At the LDA level, rutile TiO$_2$ with 1 Ti replaced by Al and 1 interstitial hydrogen in a supercell of 8 formula units (most stable configuration found, (101)-oriented film pseudomorphic on IrO$_2$, P1 symmetry, axes of the ideal rutile cell) (remark: the same calculation in r2SCAN+rVV10 missed its lab check; for one orientation of the dopants; r2SCAN+rVV10 missed a lab check of how strain shifts anatase's soft mode; undoped rutile TiO2 comes out much too soft) shows a soft-mode frequency along the a axis of 57 cm^-1, a soft-mode frequency ω$_s$ in the b direction of 57 cm^-1, a soft-mode frequency ω$_s$ in the c direction of 119 cm^-1, a soft-mode fraction of the ionic dielectric constant along a of 0.27, a soft-mode fraction of the ionic dielectric constant along b of 0.20 and a soft-mode fraction of the ionic dielectric constant along c of 0.46.

According to r2SCAN+rVV10, the perovskite phase of GdScO$_3$ (film orientation: (001), biaxial strain: -3%, SG: P21/m, axes: pseudocubic, a ≤ b) (remark: this method missed its lab check; r2SCAN+rVV10 missed a lab check of how strain shifts anatase's soft mode) has a soft-mode frequency along the a axis of 181 cm^-1, a soft-mode frequency ω$_s$ in the b direction of 81 cm^-1, a soft-mode frequency ω$_s$ in the c direction of 88 cm^-1, a soft-mode fraction of the ionic dielectric constant along a of 0.17, a soft-mode fraction of the ionic dielectric constant along b of 0.19 and a soft-mode fraction of the ionic dielectric constant along c of 0.20.

According to LDA, RP Sr$_3$Zr$_2$O$_7$ ((001) film at +2% biaxial strain, space group Cmc21, the ideal Ruddlesden-Popper cell's axes a ≤ b) (remark: the same calculation in r2SCAN+rVV10 missed its lab check; r2SCAN+rVV10 missed a lab check of how strain shifts anatase's soft mode) has a soft-mode frequency along the a axis of 127 cm^-1, a soft-mode frequency ω$_s$ in the b direction of 127 cm^-1, a soft-mode frequency ω$_s$ in the c direction of 153 cm^-1, a soft-mode fraction of the ionic dielectric constant along a of 0.22, a soft-mode fraction of the ionic dielectric constant along b of 0.22 and a soft-mode fraction of the ionic dielectric constant along c of 0.23.

According to r2SCAN+rVV10, rocksalt MgO (film orientation: (001), biaxial strain: -1%, SG: I4/mmm, axes: pseudocubic, a ≤ b) (remark: this method missed its lab check; r2SCAN+rVV10 missed a lab check of how strain shifts anatase's soft mode) has a soft-mode frequency along the a axis of 446 cm^-1, a soft-mode frequency ω$_s$ in the b direction of 446 cm^-1, a soft-mode frequency ω$_s$ in the c direction of 388 cm^-1, a soft-mode fraction of the ionic dielectric constant along a of 1, a soft-mode fraction of the ionic dielectric constant along b of 1 and a soft-mode fraction of the ionic dielectric constant along c of 1.

At the LDA level, Be-substituted rocksalt MgO (1 Be_Mg per 16-f.u. cell) ((111) film at +2% biaxial strain, space group Cm, pseudocubic axes a ≤ b ≤ c) (remark: the same calculation in r2SCAN+rVV10 missed its lab check; r2SCAN+rVV10 missed a lab check of how strain shifts anatase's soft mode) shows a soft-mode frequency along the a axis of 366 cm^-1, a soft-mode frequency ω$_s$ in the b direction of 366 cm^-1, a soft-mode frequency ω$_s$ in the c direction of 366 cm^-1, a soft-mode fraction of the ionic dielectric constant along a of 0.12, a soft-mode fraction of the ionic dielectric constant along b of 0.10 and a soft-mode fraction of the ionic dielectric constant along c of 0.10.

According to LDA, TiO$_2$ crystallized in the anatase phase (pseudomorphic (112) layer, biaxial strain ε$_∥$ = 0%, I41/amd, indexed on the ideal anatase cell with b ≥ a) (remark: the same calculation in r2SCAN+rVV10 missed its lab check; r2SCAN+rVV10 missed a lab check of how strain shifts anatase's soft mode) has a soft-mode frequency along the a axis of 240 cm^-1, a soft-mode frequency ω$_s$ in the b direction of 240 cm^-1, a soft-mode frequency ω$_s$ in the c direction of 347 cm^-1, a soft-mode fraction of the ionic dielectric constant along a of 0.38, a soft-mode fraction of the ionic dielectric constant along b of 0.38 and a soft-mode fraction of the ionic dielectric constant along c of 1.

According to LDA, the 4-formula-unit SrTiO$_3$ perovskite supercell with 3 Ba substituted for Sr (lowest arrangement found, (001) film clamped to the lattice of SrVO3, space group P4mm, pseudocubic axes a ≤ b) (remark: the same calculation in r2SCAN+rVV10 missed its lab check; functionals give different forms of the perovskite cell; for one orientation of the dopants; the cell is polar, so this may be a frozen ferroelectric's response; r2SCAN+rVV10 missed a lab check of how strain shifts anatase's soft mode; omits the quantum motion that keeps real SrTiO3 non-polar) has a soft-mode frequency along the a axis of 186 cm^-1, a soft-mode frequency ω$_s$ in the b direction of 186 cm^-1, a soft-mode frequency ω$_s$ in the c direction of 173 cm^-1, a soft-mode fraction of the ionic dielectric constant along a of 0.15, a soft-mode fraction of the ionic dielectric constant along b of 0.15 and a soft-mode fraction of the ionic dielectric constant along c of 0.48.

According to LDA, TiO$_2$ (anatase, 8 f.u.) with Ti partially replaced by 2 La and 1 Mo (most favorable arrangement found, P1 symmetry, no external stress, a ≤ b in the ideal anatase frame) (remark: the same calculation in r2SCAN+rVV10 missed its lab check; the anatase cell is probably only metastable; the anatase cell is partly reconstructed) has a soft-mode frequency along the a axis of 214 cm^-1, a soft-mode frequency ω$_s$ in the b direction of 255 cm^-1, a soft-mode frequency ω$_s$ in the c direction of 129 cm^-1, a soft-mode fraction of the ionic dielectric constant along a of 0.13, a soft-mode fraction of the ionic dielectric constant along b of 0.16 and a soft-mode fraction of the ionic dielectric constant along c of 0.14.

At the r2SCAN+rVV10 level, rutile-type TiO$_2$ with 2 substitutional Zn on the Ti sublattice and 2 vacancies on the O sublattice per 8-formula-unit cell (energetically most favorable arrangement found, stress-free (P1), referred to the ideal rutile cell with a ≤ b) (remark: this method missed its lab check; the rutile cell is probably only metastable; the cell is polar, so this may be a frozen ferroelectric's response; undoped rutile TiO2 comes out much too soft) shows a soft-mode frequency along the a axis of 107 cm^-1, a soft-mode frequency ω$_s$ in the b direction of 153 cm^-1, a soft-mode frequency ω$_s$ in the c direction of 391 cm^-1, a soft-mode fraction of the ionic dielectric constant along a of 0.10, a soft-mode fraction of the ionic dielectric constant along b of 0.15 and a soft-mode fraction of the ionic dielectric constant along c of 0.20.

At the LDA level, Al-doped anatase TiO$_2$ with 2 Al substituting for Ti and 1 oxygen vacancy per 24 formula units (lowest-energy configuration found, relaxed to zero stress, space group P2/m, parent anatase axes with a ≤ b) (remark: the same calculation in r2SCAN+rVV10 missed its lab check) shows a soft-mode frequency along the a axis of 262 cm^-1, a soft-mode frequency ω$_s$ in the b direction of 248 cm^-1, a soft-mode frequency ω$_s$ in the c direction of 350 cm^-1, a soft-mode fraction of the ionic dielectric constant along a of 0.16, a soft-mode fraction of the ionic dielectric constant along b of 0.34 and a soft-mode fraction of the ionic dielectric constant along c of 0.36.

At the PBEsol level, the 8-formula-unit perovskite BaTiO$_3$ cell containing 1 N and 1 F in place of O atoms (most favorable arrangement found, cell and ions relaxed, space group Cm (No. 8), referred to pseudo-cubic axes a ≤ b ≤ c) (remark: the same calculation in r2SCAN+rVV10 missed its lab check; the cell is polar, so this may be a frozen ferroelectric's response) shows a soft-mode frequency along the a axis of 93 cm^-1, a soft-mode frequency ω$_s$ in the b direction of 93 cm^-1, a soft-mode frequency ω$_s$ in the c direction of 156 cm^-1, a soft-mode fraction of the ionic dielectric constant along a of 0.17, a soft-mode fraction of the ionic dielectric constant along b of 0.17 and a soft-mode fraction of the ionic dielectric constant along c of 0.11.

At the PBEsol level, a rutile TiO$_2$ supercell (8 formula units) with 4 Si substituting for Ti (single SQS, zero stress, space group Cm, ideal rutile axes with a ≤ b) (remark: the same calculation in r2SCAN+rVV10 missed its lab check; the cell is polar, so this may be a frozen ferroelectric's response; undoped rutile TiO2 comes out much too soft) shows a soft-mode frequency along the a axis of 197 cm^-1, a soft-mode frequency ω$_s$ in the b direction of 197 cm^-1, a soft-mode frequency ω$_s$ in the c direction of 213 cm^-1, a soft-mode fraction of the ionic dielectric constant along a of 0.22, a soft-mode fraction of the ionic dielectric constant along b of 0.22 and a soft-mode fraction of the ionic dielectric constant along c of 0.10.

According to LDA, RP Ba$_2$ZrO$_4$ (stress-free P42/ncm structure, axes of the undistorted Ruddlesden-Popper cell, a ≤ b) (remark: the same calculation in r2SCAN+rVV10 missed its lab check; functionals give different space groups) has a soft-mode frequency along the a axis of 99 cm^-1, a soft-mode frequency ω$_s$ in the b direction of 99 cm^-1, a soft-mode frequency ω$_s$ in the c direction of 161 cm^-1, a soft-mode fraction of the ionic dielectric constant along a of 0.52, a soft-mode fraction of the ionic dielectric constant along b of 0.52 and a soft-mode fraction of the ionic dielectric constant along c of 0.47.

According to PBEsol, anatase TiO2 with 2 Y for Ti and 2 Cl for O in 8 formula units (lowest arrangement found, stress-free, space group P-1, the ideal anatase cell's axes a ≤ b) (remark: the same calculation in r2SCAN+rVV10 missed its lab check; functionals give different forms of the anatase cell) has a soft-mode frequency along the a axis of 125 cm^-1, a soft-mode frequency ω$_s$ in the b direction of 57 cm^-1, a soft-mode frequency ω$_s$ in the c direction of 57 cm^-1, a soft-mode fraction of the ionic dielectric constant along a of 0.12, a soft-mode fraction of the ionic dielectric constant along b of 0.16 and a soft-mode fraction of the ionic dielectric constant along c of 0.14.

At the LDA level, rutile TiO2 with 1 Al for Ti and 1 Ta for Ti in 8 formula units (lowest arrangement found, (101) film clamped to the lattice of MoO2, space group P1, the ideal rutile cell's axes) (remark: the same calculation in r2SCAN+rVV10 missed its lab check; for one orientation of the dopants; r2SCAN+rVV10 missed a lab check of how strain shifts anatase's soft mode; undoped rutile TiO2 comes out much too soft) shows a soft-mode frequency along the a axis of 50 cm^-1, a soft-mode frequency ω$_s$ in the b direction of 50 cm^-1, a soft-mode frequency ω$_s$ in the c direction of 115 cm^-1, a soft-mode fraction of the ionic dielectric constant along a of 0.29, a soft-mode fraction of the ionic dielectric constant along b of 0.19 and a soft-mode fraction of the ionic dielectric constant along c of 0.22.

According to PBEsol, rutile TiO2 with 1 Hf for Ti in 8 formula units (stress-free, space group C2/m, the ideal rutile cell's axes a ≤ b) (remark: the same calculation in r2SCAN+rVV10 missed its lab check; undoped rutile TiO2 comes out much too soft) has a soft-mode frequency along the a axis of 43 cm^-1, a soft-mode frequency ω$_s$ in the b direction of 43 cm^-1, a soft-mode frequency ω$_s$ in the c direction of 68 cm^-1, a soft-mode fraction of the ionic dielectric constant along a of 0.20, a soft-mode fraction of the ionic dielectric constant along b of 0.20 and a soft-mode fraction of the ionic dielectric constant along c of 0.63.

At the r2SCAN+rVV10 level, the 8-formula-unit BaTiO$_3$ perovskite supercell with 5 Sn substituted for Ti (one quasi-random cell, stress-free, space group Amm2, pseudocubic axes a ≤ b ≤ c) (remark: this method missed its lab check) shows a soft-mode frequency along the a axis of 150 cm^-1, a soft-mode frequency ω$_s$ in the b direction of 256 cm^-1, a soft-mode frequency ω$_s$ in the c direction of 256 cm^-1, a soft-mode fraction of the ionic dielectric constant along a of 0.12, a soft-mode fraction of the ionic dielectric constant along b of 0.10 and a soft-mode fraction of the ionic dielectric constant along c of 0.10.

According to PBEsol, Y-substituted perovskite SrTiO$_3$ (1 Y_Ti + 1 H_i per 4 f.u.) (most stable configuration found, fully relaxed, P1 symmetry, pseudocubic a ≤ b ≤ c) (remark: the same calculation in r2SCAN+rVV10 missed its lab check; the cell is polar, so this may be a frozen ferroelectric's response; omits the quantum motion that keeps real SrTiO3 non-polar) has a soft-mode frequency along the a axis of 90 cm^-1, a soft-mode frequency ω$_s$ in the b direction of 110 cm^-1, a soft-mode frequency ω$_s$ in the c direction of 166 cm^-1, a soft-mode fraction of the ionic dielectric constant along a of 0.23, a soft-mode fraction of the ionic dielectric constant along b of 0.39 and a soft-mode fraction of the ionic dielectric constant along c of 0.17.

At the PBEsol level, rock-salt MgO with 2 Be for Mg in 16 formula units (one quasi-random cell, (001) film at +1% biaxial strain, space group P1, pseudocubic axes a ≤ b) (remark: the same calculation in r2SCAN+rVV10 missed its lab check; r2SCAN+rVV10 missed a lab check of how strain shifts anatase's soft mode) shows a soft-mode frequency along the a axis of 385 cm^-1, a soft-mode frequency ω$_s$ in the b direction of 374 cm^-1, a soft-mode frequency ω$_s$ in the c direction of 450 cm^-1, a soft-mode fraction of the ionic dielectric constant along a of 0.12, a soft-mode fraction of the ionic dielectric constant along b of 0.25 and a soft-mode fraction of the ionic dielectric constant along c of 0.09.

At the r2SCAN+rVV10 level, the 8-formula-unit SrTiO$_3$ perovskite supercell with 7 Hf substituted for Ti (single quasirandom supercell, fully relaxed at zero pressure, P$\bar{1}$ phase, pseudocubic lattice parameters a ≤ b ≤ c) (remark: this method missed its lab check; omits the quantum motion that keeps real SrTiO3 non-polar) shows a soft-mode frequency along the a axis of 175 cm^-1, a soft-mode frequency ω$_s$ in the b direction of 195 cm^-1, a soft-mode frequency ω$_s$ in the c direction of 189 cm^-1, a soft-mode fraction of the ionic dielectric constant along a of 0.11, a soft-mode fraction of the ionic dielectric constant along b of 0.11 and a soft-mode fraction of the ionic dielectric constant along c of 0.22.

At the r2SCAN+rVV10 level, anatase TiO$_2$:Ge (6 Ge_Ti per 8 f.u.) (one SQS realization, zero-stress geometry, s.g. C2/m, axes in the parent anatase setting with a ≤ b) (remark: this method missed its lab check) shows a soft-mode frequency along the a axis of 317 cm^-1, a soft-mode frequency ω$_s$ in the b direction of 317 cm^-1, a soft-mode frequency ω$_s$ in the c direction of 479 cm^-1, a soft-mode fraction of the ionic dielectric constant along a of 0.60, a soft-mode fraction of the ionic dielectric constant along b of 0.60 and a soft-mode fraction of the ionic dielectric constant along c of 0.82.

According to r2SCAN+rVV10, the 8-formula-unit anatase TiO$_2$ cell containing 1 Al_Ti and 1 Cl_O (most favorable arrangement found, P1 symmetry, no external stress, a ≤ b in the ideal anatase frame) (remark: this method missed its lab check; the cell is polar, so this may be a frozen ferroelectric's response) has a soft-mode frequency along the a axis of 295 cm^-1, a soft-mode frequency ω$_s$ in the b direction of 75 cm^-1, a soft-mode frequency ω$_s$ in the c direction of 354 cm^-1, a soft-mode fraction of the ionic dielectric constant along a of 0.36, a soft-mode fraction of the ionic dielectric constant along b of 0.16 and a soft-mode fraction of the ionic dielectric constant along c of 0.14.

According to PBEsol, perovskite SrHfO3 ((111) film at -2% biaxial strain, space group P21/c, pseudocubic axes a ≤ b ≤ c) (remark: the same calculation in r2SCAN+rVV10 missed its lab check; r2SCAN+rVV10 missed a lab check of how strain shifts anatase's soft mode) has a soft-mode frequency along the a axis of 128 cm^-1, a soft-mode frequency ω$_s$ in the b direction of 192 cm^-1, a soft-mode frequency ω$_s$ in the c direction of 192 cm^-1, a soft-mode fraction of the ionic dielectric constant along a of 0.15, a soft-mode fraction of the ionic dielectric constant along b of 0.20 and a soft-mode fraction of the ionic dielectric constant along c of 0.20.

At the r2SCAN+rVV10 level, rutile-type TiO$_2$ with 2 Y and 1 Mo substituted on the Ti sublattice per 8-formula-unit cell (lowest-energy ordering found, stress-free Imm2 structure, ideal rutile setting with a ≤ b) (remark: this method missed its lab check; the cell is polar, so this may be a frozen ferroelectric's response; undoped rutile TiO2 comes out much too soft) shows a soft-mode frequency along the a axis of 163 cm^-1, a soft-mode frequency ω$_s$ in the b direction of 163 cm^-1, a soft-mode frequency ω$_s$ in the c direction of 73 cm^-1, a soft-mode fraction of the ionic dielectric constant along a of 0.42, a soft-mode fraction of the ionic dielectric constant along b of 0.42 and a soft-mode fraction of the ionic dielectric constant along c of 0.21.

According to PBEsol, perovskite SrTiO3 with 1 Y for Ti and 1 Ta for Ti in 4 formula units (lowest arrangement found, stress-free, space group P1, pseudocubic axes a ≤ b ≤ c) (remark: the same calculation in r2SCAN+rVV10 missed its lab check; the cell is polar, so this may be a frozen ferroelectric's response; omits the quantum motion that keeps real SrTiO3 non-polar) has a soft-mode frequency along the a axis of 66 cm^-1, a soft-mode frequency ω$_s$ in the b direction of 157 cm^-1, a soft-mode frequency ω$_s$ in the c direction of 88 cm^-1, a soft-mode fraction of the ionic dielectric constant along a of 0.24, a soft-mode fraction of the ionic dielectric constant along b of 0.12 and a soft-mode fraction of the ionic dielectric constant along c of 0.10.

According to r2SCAN+rVV10, a coherent, periodic (110) multilayer of perovskite-phase SrTiO$_3$ and LaAlO$_3$ (2/2 cation monolayers per period, no external stress, P2/m phase, a ≤ b in pseudocubic notation) (remark: this method missed its lab check; omits the quantum motion that keeps real SrTiO3 non-polar) has a soft-mode frequency along the a axis of 156 cm^-1, a soft-mode frequency ω$_s$ in the b direction of 156 cm^-1, a soft-mode frequency ω$_s$ in the c direction of 157 cm^-1, a soft-mode fraction of the ionic dielectric constant along a of 0.26, a soft-mode fraction of the ionic dielectric constant along b of 0.24 and a soft-mode fraction of the ionic dielectric constant along c of 0.69.

At the LDA level, perovskite SrTiO3 with 1 Ba for Sr in 4 formula units ((001) film at -1% biaxial strain, space group Cmm2, pseudocubic axes a ≤ b) (remark: the same calculation in r2SCAN+rVV10 missed its lab check; for one orientation of the dopants; the cell is polar, so this may be a frozen ferroelectric's response; r2SCAN+rVV10 missed a lab check of how strain shifts anatase's soft mode; omits the quantum motion that keeps real SrTiO3 non-polar) shows a soft-mode frequency along the a axis of 107 cm^-1, a soft-mode frequency ω$_s$ in the b direction of 45 cm^-1, a soft-mode frequency ω$_s$ in the c direction of 59 cm^-1, a soft-mode fraction of the ionic dielectric constant along a of 0.63, a soft-mode fraction of the ionic dielectric constant along b of 0.28 and a soft-mode fraction of the ionic dielectric constant along c of 0.24.

At the r2SCAN+rVV10 level, rutile TiO2 ((110) film strained 50% of the way to the lattice of RuO2, space group Cmm2, the ideal rutile cell's axes a ≤ b) (remark: this method missed its lab check; functionals disagree on how polar it is; the cell is polar, so this may be a frozen ferroelectric's response; r2SCAN+rVV10 missed a lab check of how strain shifts anatase's soft mode; undoped rutile TiO2 comes out much too soft) shows a soft-mode frequency along the a axis of 92 cm^-1, a soft-mode frequency ω$_s$ in the b direction of 92 cm^-1, a soft-mode frequency ω$_s$ in the c direction of 84 cm^-1, a soft-mode fraction of the ionic dielectric constant along a of 0.66, a soft-mode fraction of the ionic dielectric constant along b of 0.66 and a soft-mode fraction of the ionic dielectric constant along c of 0.44.

According to LDA, Ruddlesden-Popper Sr5Ti4O13 ((001) film clamped to the lattice of SrRuO3, space group C2/c, the ideal Ruddlesden-Popper cell's axes a ≤ b) (remark: the same calculation in r2SCAN+rVV10 missed its lab check; functionals disagree on whether it's polar; r2SCAN+rVV10 missed a lab check of how strain shifts anatase's soft mode) has a soft-mode frequency along the a axis of 48 cm^-1, a soft-mode frequency ω$_s$ in the b direction of 48 cm^-1, a soft-mode frequency ω$_s$ in the c direction of 175 cm^-1, a soft-mode fraction of the ionic dielectric constant along a of 0.37, a soft-mode fraction of the ionic dielectric constant along b of 0.37 and a soft-mode fraction of the ionic dielectric constant along c of 0.13.

According to r2SCAN+rVV10, perovskite SrTiO3 with 1 Ga for Ti and 1 interstitial H in 4 formula units (lowest arrangement found, stress-free, space group Pm, pseudocubic axes a ≤ b ≤ c) (remark: this method missed its lab check; the cell is polar, so this may be a frozen ferroelectric's response; omits the quantum motion that keeps real SrTiO3 non-polar) has a soft-mode frequency along the a axis of 141 cm^-1, a soft-mode frequency ω$_s$ in the b direction of 64 cm^-1, a soft-mode frequency ω$_s$ in the c direction of 110 cm^-1, a soft-mode fraction of the ionic dielectric constant along a of 0.30, a soft-mode fraction of the ionic dielectric constant along b of 0.37 and a soft-mode fraction of the ionic dielectric constant along c of 0.11.

According to LDA, rutile TiO2 with 1 Zr for Ti in 8 formula units ((110) film clamped to the lattice of IrO2, space group P1, the ideal rutile cell's axes a ≤ b) (remark: the same calculation in r2SCAN+rVV10 missed its lab check; for one orientation of the dopants; the cell is polar, so this may be a frozen ferroelectric's response; r2SCAN+rVV10 missed a lab check of how strain shifts anatase's soft mode; undoped rutile TiO2 comes out much too soft) has a soft-mode frequency along the a axis of 50 cm^-1, a soft-mode frequency ω$_s$ in the b direction of 50 cm^-1, a soft-mode frequency ω$_s$ in the c direction of 45 cm^-1, a soft-mode fraction of the ionic dielectric constant along a of 0.24, a soft-mode fraction of the ionic dielectric constant along b of 0.16 and a soft-mode fraction of the ionic dielectric constant along c of 0.51.

At the r2SCAN+rVV10 level, anatase TiO$_2$:S (1 S_O per 8 f.u.) (stress-free, space group P1, the ideal anatase cell's axes a ≤ b) (remark: this method missed its lab check; functionals give different space groups; the cell is polar, so this may be a frozen ferroelectric's response) shows a soft-mode frequency along the a axis of 156 cm^-1, a soft-mode frequency ω$_s$ in the b direction of 60 cm^-1, a soft-mode frequency ω$_s$ in the c direction of 125 cm^-1, a soft-mode fraction of the ionic dielectric constant along a of 0.11, a soft-mode fraction of the ionic dielectric constant along b of 0.20 and a soft-mode fraction of the ionic dielectric constant along c of 0.10.